First-principles data

Within r2SCAN, oxygen vacancy with 2 incorporated fluorine atoms near the interface of amorphous La2O3 on amorphous SiO2 (0.5 Å into the a-La2O3 from interface 1) (remark: one site in one model; the glass itself may hold the carrier; the same calculation in HSE06 missed its lab check) is found to have a transition level above valence band of amorphous La2O3 (0/-2) of 2.91 eV.
Within TASK, O vacancy in the vicinity of the a-HfO2/a-La2O3 interface (distance to interface 1 = 1.3 Å, in a-HfO2, nearest neighbors 3 × Hf, 1 × La) (remark: one site in one model; one charge is only metastable; the glass itself may hold the carrier; the defect moves or rebonds away from this site; a nearby site is lower; a lower state of another sort isn't counted; includes a wider rearrangement of the stack; a lower structure may be missing; the same calculation in HSE06 missed its lab check) is found to have a transition level above valence band of amorphous La2O3 (+2/+1) of 4.69 eV.